Computed values

DFT-PBE run on Y6GaC2Pb (P4/mmm) (remark: doubtful: it includes the strain energy of another functional's geometry) finished: formation energy from the elements = -0.6 eV atom⁻¹
DFT-PBE run on PdNiGeSi (Pmm2) finished: density of states within about 0.2 eV of the Fermi energy = 0.305 states/eV per atom, average band velocity magnitude at E_F = 6.323 10⁵ m/s
DFT-r2SCAN run on ordered Ba0.5Sr0.5TiO3 (Fm-3m) finished: formation energy from the elements = -3.5 eV atom⁻¹
PBE+D3(BJ) run on NbWSe4 (P-6m2), vanadium at the tungsten position, 1 in 4 finished: substitutional energy = -0.2 eV
DFT-PBEsol run on (11-20)-oriented NiAs-type NiTe surface, 6.0 Å film finished: density of states within about 0.2 eV of the Fermi energy = 0.725 states/eV per atom
DFT (LDA) run on ordered Sn0.25Ge0.75Se0.5Te0.5 (Pm) finished: calculated widest DOS gap near the Fermi level E_F = 0.496 eV, calculated energy gap between occupied and unoccupied states = 0.496 eV
r²SCAN+rVV10 run on VSnS4 (C2/m), sheet, 1 layer (remark: doubtful: the cells may differ in a second way, such as a distortion that only some of them made, so their differences needn't come from the stated change) finished: WF = 6.4 eV
DFT-r2SCAN run on ordered Ga0.5Al0.5P0.5As0.5 (P3m1) finished: V/N = 22 Å3/atom